Simulation summary

Calculations on TiMnRuAl(110) surface (space group F-43m) (6.3 Å thin film) with WC yield a density of states within about 0.2 eV of the Fermi level of 0.888 states/eV per atom, a spin polarisation near the Fermi level of -21.46 % and a largest spin moment on one atom of 3.226 μB.
With HSE12s, we obtain for CaY3Zr2N6(100) surface (space group C2/m) (7.1 Å thin film) a density of states within about 0.2 eV of the Fermi level of 0.151 states/eV per atom.
Calculations on UAuSn(11-20) surface (space group P63/mmc) (7.5 Å thin film) with DFT-PBEsol yield a density of states within about 0.2 eV of the Fermi level of 1.472 states/eV per atom, a spin polarisation near the Fermi level of 63.60 % and a largest spin moment on one atom of 2.446 μB.
Calculations on ordered PdGe0.5Si0.5(100) surface (space group P21) (9.8 Å thin film) with DFT-HSE06 yield a density of states within about 0.2 eV of the Fermi level of 0.211 states/eV per atom.